ScMgNi in Cmcm by r²SCAN → electronic DOS at the Fermi energy 0.63 per eV per atom
Mg2InAl in P4/mmm by r²SCAN → electronic DOS at the Fermi energy 0.36 per eV per atom
SrMg₂Sn₂ in P4/nmm by r²SCAN → electronic DOS at the Fermi energy 0.18 per eV per atom
Ti₄FeZn₃ in P4/mmm by r²SCAN → electronic DOS at the Fermi energy 0.36 per eV per atom
CaY₂S₃ in Immm by r²SCAN → electronic DOS at the Fermi energy 0.34 per eV per atom
YAl₃ (yttrium trialuminide) in P6₃/mmc by r²SCAN → electronic DOS at the Fermi energy 0.25 per eV per atom
CoTi2Se4 in C2/m by r²SCAN → electronic DOS at the Fermi energy 0.46 per eV per atom
CuAg₆Au₅ in Immm by r²SCAN → electronic DOS at the Fermi energy 0.26 per eV per atom